At the DFT-r2SCAN level, trigonal Ba2SrMgSi2O8 (P-3m1) shows a magnetic moment per atom of 0.0 μ_B/atom.
According to DFT-PBEsol, orthorhombic Li3Ta8Ir8Al3Sn5 (Pmm2) has a magnetic moment per atom of 0.0 μ_B/atom.
At the vdW-DF3-opt2 level, Al2S3 (P31c) shows a magnetic moment per atom of 0.0 μ_B/atom.
At the DFT-r2SCAN level, tetragonal BiGa2S4 (P4/nnc) shows a magnetic moment per atom of 0.0 μ_B/atom.